[DFT-r2SCAN] Ta4Nb5V in P4/mmm: plasma frequency ω_p = 5.81 eV, rms Fermi velocity ⟨v_F²⟩^(1/2) = 4.23 ×10⁵ m/s, figure of merit ρ_0λ = 6.67 ×10⁻¹⁶ Ω m², lowest free-carrier plasma energy = 4.33 eV, ħω_p (max) = 6.42 eV, resistivity × MFP along the best axis = 5.43 ×10⁻¹⁶ Ω m²
[r2SCAN+rVV10 shifted to the HSE06 gap] Tl2TeF in C2/m: refractive index n (λ → ∞) = 2.84, ion-clamped dielectric constant = 8.04, n at 589 nm = 3.43, double refraction at long wavelengths = 0.193, optical birefringence at 589 nm = 0.609, absorption threshold for vertical transitions at α = 1 μm⁻¹ = 1.86 eV
[DFT-r2SCAN] Cu7Ga in Fm-3m: reflectance trough wavelength = 440 nm, reflectance at the dip = 48 %
[DFT-r2SCAN] BiCmO2Cl2 in P4mm: theoretical band gap with SOC = 2.18 eV
[DFT-r2SCAN] ZrNi5Si in P4/mmm: resistivity–mean free path product along the worst axis = 32.0 ×10⁻¹⁶ Ω m²
[r2SCAN shifted to the HSE06 gap with spin–orbit coupling] defect chalcopyrite zinc gallium telluride: refractive index for 589 nm light polarised normal to the c axis = 3.54, refractive index at 589 nm for light polarized along c = 3.58
[DFT-r2SCAN] V15Pt in Pm-3m: net magnetization = 0.00 μ_B/atom
[DFT-HSE06] Ba5SiSb2 in Pnma: theoretical band gap = 0.92 eV
[DFT-r2SCAN] FrK2Ga9 in I-4m2: cell volume per atom = 24.8 Å³ per atom
[DFT-r2SCAN] Sn2Si2O7 in P-1: C44 = 32.7 GPa, C55 = 55.5 GPa, C66 = 46.9 GPa, C14 = 1.4 GPa, C15 = -2.0 GPa, C16 = -4.9 GPa
[DFT-r2SCAN] Sc3Rh4Ga2 in P-3m1: N_3d(E_F) of Sc in states/(eV·Sc atom) = 0.59, N_4d(E_F) of Rh in states/(eV·Rh atom) = 0.20, N_4s(E_F) of Ga in states/(eV·Ga atom) = 0.030, N_4p(E_F) of Ga in states/(eV·Ga atom) = 0.51
[r2SCAN+rVV10] Rb2LaBiSe4 in P2/m: effective mass of electrons = 0.38 m0